First-principles data

r2SCAN+rVV10 gives SeBr3Cl in Pmn21 a closest Se–Cl contact distance of 2.21 Å, a closest Se–Br contact distance of 2.40 Å and a closest Br–Br contact distance of 2.86 Å.
r2SCAN meta-GGA predicts that Eu5Sn3S12 in Pmc2_1 has a ΔH_f of -1.5 eV per atom.